With DFT-HSE06, we obtain for CaRu2O6 (P-31m) a calculated band gap of 2.36 eV. Calculations on the (101) surface of Sb2F7 (P21/m) with r2SCAN+rVV10 yield an ionization potential of 8.56 eV. Calculations on a (112)-oriented surface of magnesium rhodium gallium germanide (Mg2Rh4GaGe) (#123) with RPBE (remark: on (112), O next to Mg, H to Rh) yield a barrier to splitting gaseous H2O in RPBE of 0.20 eV, a barrier to splitting adsorbed H2O in RPBE of 0.63 eV and a transition-state energy for splitting H2O in RPBE of 0.20 eV. Calculations on a (10-13)-oriented surface of barium gallium germanide (Ba2Ga3Ge) (#187) with r2SCAN+rVV10 yield a surface energy of 0.85 J/m². Calculations on C2O (#63) with r2SCAN+D4 yield a density of 3.20 g/cm³ and an energy above competing phases of 442 meV/atom. Calculations on Mn4Co8Ga3As (R-3m) with DFT-r2SCAN yield a volume of 11.5 Å³ per atom. Calculations on YSb3Se6 (#11) with DFT-r2SCAN yield an electronic permittivity by r2SCAN of 11.50. With DFT-r2SCAN, we obtain for Bi2O2S (031) (#58) a surface energy of 0.51 J/m². Calculations on AsO2 (#62) with DFT-r2SCAN yield an electronic permittivity by r2SCAN of 3.48. Calculations on intermetallic YAgBi2 (111) (#129) with r2SCAN+rVV10 yield a surface energy of 0.79 J/m². Calculations on Ba2CaTeO6 (Fm-3m) with the study of doping limits (r2SCAN, against HSE06's band edges) yield a n-type doping limit below the conduction-band bottom of 1.40 eV and a p-type doping limit above the valence-band top of 0.81 eV. Calculations on Zn2GeSe4 (I-42m) with G0W0@r2SCAN yield a calculated band gap by G0W0 of 2.88 eV. With r2SCAN+rVV10, we obtain for the (201) surface of CdZnGa4S8 (P-4) (remark: perhaps lowered by a distortion) a surface energy of 0.73 J/m². Calculations on holmium molybdenum boride (HoMoB4) (#55) with r2SCAN+rVV10 (remark: 4f moments left out) yield a net magnetic moment of 0.00 μB per atom. With r2SCAN+rVV10, we obtain for ordered chalcopyrite SnZnP2 (102) a surface energy of 1.01 J/m². With r2SCANh, we obtain for Zn8TiGe3Si4P16 (#82) a net magnetic moment of 0.00 μB per atom. Calculations on a (100)-oriented surface of aluminum titanium oxide (AlTi2O5) (#63) with DFT-r2SCAN yield a surface energy of 1.08 J/m². Calculations on Cr8Y7LuTe8O48 (#2) with r2SCAN+U yield a bulk modulus of 163 GPa. With the study of doping limits (r2SCAN, against HSE06's band edges), we obtain for KSbS2 (C2/c) a n-type doping limit below the conduction-band bottom of 0.45 eV. Calculations on silver copper indium sulfide (AgCuIn2S4) (#82) with DD-r2SCANH with spin-orbit coupling yield a calculated band gap of 1.27 eV. With r2SCANh, we obtain for titanium vanadium oxide (TiV2O4) (#227) a calculated band gap of 1.80 eV. With r2SCAN+rVV10, we obtain for zincblende GeSi (311) (remark: may be polar) a surface energy of 1.66 J/m². With a learned potential, on slabs that it relaxed and DFT didn't, we obtain for tau-boride Sn2Ni21B6 (face: (1 0 0)) a mean surface energy of the equilibrium shape, from slabs that a learned potential relaxed and DFT didn't of 2.55 J/m², a share of the equilibrium shape on its main form of face, from slabs that a learned potential relaxed and DFT didn't of 33 %, a flatness of the equilibrium shape, from slabs that a learned potential relaxed and DFT didn't of 1, an elongation of the equilibrium shape, from slabs that a learned potential relaxed and DFT didn't of 1, a sphericity of the equilibrium shape, from slabs that a learned potential relaxed and DFT didn't of 0.98 and a share of the equilibrium shape on {100}, from slabs that a learned potential relaxed and DFT didn't of 10 %. With a search for surface states (r2SCAN+rVV10), we obtain for gallium aluminum antimonide (GaAlSb2) (#160) (remark: may differ on a face or cut of like energy) a calculated reach of empty surface states into the gap of 0.00 eV, a calculated reach of filled surface states into the gap of 0.00 eV and a calculated part of the gap that surface states fill of 0.00 eV. Calculations on a substitutional Pt impurity at the Al site in indium aluminum phosphide (InAlP2) (#115) with the study of a defect (r2SCAN, against HSE06's band edges) yield a defect's formation energy in mid-gap, under the growth that favours it of 2.40 eV. With DFT-r2SCAN, we obtain for nickel gallium titanium oxide (Ni3Ga2TiO8) (#166) a formation energy of -1.98 eV per atom. Calculations on uranium niobium carbide (U3NbC4) (#13) with r2SCAN+rVV10 yield a formation energy of -0.38 eV per atom. With an estimate of Ce³⁺'s light (r2SCAN+U ΔSCF and a learned potential's force constants, scaled to measurement), we obtain for Na2TlGdCl6 (R-3) an estimated energy of Ce³⁺'s 5d-4f emission of 3.54 eV. With RPA, on RPBE's structures, we obtain for a (001)-oriented surface of palladium mercury phosphide (Pd5HgP) (#123) an adsorption energy of OH in the RPA of 0.54 eV. Calculations on intermetallic RuBe2 (20-21) (#194) with DFT-r2SCAN yield a surface energy of 2.69 J/m². With DFT-r2SCAN, we obtain for a H interstitial in intermetallic LaAl11 (#141) a binding energy of one added H atom of -0.40 eV, a volume that one added H atom takes up of 3.2 Å³ and a change of the cell's net moment with one H atom added of 0.00 μB. With DFT-r2SCAN, we obtain for a neutral O vacancy in α-SrSiO3 (#15) a change of the net moment by a vacancy of 0.00 μB.